DFT results

## GeTiO4 (Pmmm)
SevenNet-0 (machine-learned potential) results
ΔHf: -2.35 eV per atom

## Ca2SiGeO6 (Fm-3m)
DFT (PBEsol) results
ΔHf: -2.62 eV per atom

## InAl4P4As (R3m)
optB86b-vdW results
remark: doubtful: it includes the strain energy of another functional's geometry
ΔHf: -0.51 eV per atom

## Al₂O₆Sr₃ (I4/mmm, #139)
DFT (PBEsol) results
ΔHf: -2.99 eV per atom
lab value: Al2O6Sr3 (Pa-3): formation enthalpy -3544.7 kJ/mol, or -3.3398 eV/atom (298 K)

## Pb3MgZnSn3S8 (Cm)
DFT (PBEsol) results
ΔHf: -0.60 eV per atom

## LiNa₃O₄Pt (Cm, #8)
r2SCAN+rVV10 results
ΔHf: -1.34 eV per atom

## Sb₂SeTe₂ (P2/m, #10)
DFT (LDA) results
remark: doubtful: it includes the strain energy of another functional's geometry
ΔHf: -0.14 eV per atom

## TiSnSe2Te2 (P2/m), sheet, 1 layer
rVV10 results
ΔHf: -0.38 eV per atom

## Y5Ag (P4/mmm)
r2SCAN+D3(BJ)+SOC results
ΔHf: -0.06 eV per atom

## Br₆Ga₂Ra (R3, #146)
r2SCAN+D3(BJ)+SOC results
ΔHf: -1.56 eV per atom

## Pb3SnO6 (R-3)
r2SCAN+rVV10 results
remark: doubtful: it includes the strain energy of another functional's geometry
ΔHf: -1.38 eV per atom

## VPd11 (Cmmm)
hybrid DFT (HSE06) results
remark: doubtful: it includes the strain energy of another functional's geometry
ΔHf: -0.18 eV per atom